DFT results

* K₂S₃SeTl₂ (#42): r2SCAN hole eff. mass (directional harmonic avg.) 1.026 mₑ, highest Γ-point phonon frequency of the simulation cell 290.8 cm^-1, KTlSe₂–KTlS₂ mixing energy (I4/mcm endmembers as reference) 3.998 meV/atom